ωB97X-D3(BJ) predicts that gaseous GaCl2⁺ (singlet, cation of: gallium dichloride) has a Hirshfeld charge on Ga of 0.89 e and a Hirshfeld charge per Cl atom of 0.06 e. ωB97X-D3(BJ) predicts that gaseous GaFI2 (name: fluorodiiodogallium) has a Hirshfeld charge on Ga of 0.46 e, a Hirshfeld charge on F of -0.30 e and a Hirshfeld charge per I atom of -0.08 e. ωB97X-D3(BJ) gives gaseous GaCl2(OtBu)⁻ (doublet, anion of: (tert-butoxo)dichlorogallium) a Hirshfeld charge on Ga of 0.21 e, a Hirshfeld charge per Cl atom of -0.38 e, a total Hirshfeld charge of the OC(CH₃)₃ fragment of -0.46 e, a Hirshfeld spin on Ga of 0.72, a Hirshfeld spin population per Cl atom of 0.11 and a net spin population on the t-butoxy moiety from Hirshfeld partitioning of 0.07. ωB97X-D3(BJ) gives gaseous GaO⁺ (triplet, cation of: gallium monoxide) a Hirshfeld charge on Ga of 1.01 e, a Hirshfeld charge on O of -0.01 e, a Hirshfeld spin on Ga of 0.64 and a Hirshfeld spin on O of 1.36. ωB97X-D3(BJ) gives gaseous Ga(OMe)⁺ (doublet, cation of: methoxogallium) a Hirshfeld charge on Ga of 0.74 e, a net Hirshfeld charge on the methoxide ligand of 0.26 e, a Hirshfeld spin on Ga of 0.01 and a Hirshfeld spin population on the methoxy ligand of 0.99. ωB97X-D3(BJ) predicts that gaseous GaH(OMe)⁻ (singlet, anion of: hydrido(methoxo)gallium) has a Hirshfeld charge on Ga of -0.23 e, a Hirshfeld charge of the monatomic H ligand on the Ga center of -0.27 e and a net Hirshfeld charge on the methoxide ligand of -0.51 e. ωB97X-D3(BJ) gives gaseous Ga(acac)3⁺ (doublet, cation of: tris(acetylacetonato)gallium) a Hirshfeld charge on Ga of 0.55 e, a least positive Hirshfeld charge on one acetylacetonato ligand of -0.05 e, a most positive Hirshfeld charge on one acetylacetonato ligand of 0.53 e, a Hirshfeld spin on Ga of 0.01, a lowest Hirshfeld spin population on one acetylacetonato ligand of 0.00 and a highest Hirshfeld spin population on one acetylacetonato ligand of 0.98. ωB97X-D3(BJ) predicts that gaseous Ga(NH2)3⁺ (doublet, cation of: triamidogallium) has a Hirshfeld charge on Ga of 0.71 e, a minimum Hirshfeld charge of any NH2 ligand of -0.05 e, a most positive Hirshfeld fragment charge of an amido ligand of 0.39 e, a Hirshfeld spin on Ga of 0.02, a lowest Hirshfeld spin population (Nα − Nβ) of one amido ligand of 0.03 and a highest Hirshfeld spin population ρ_spin on a single NH₂ ligand of 0.92.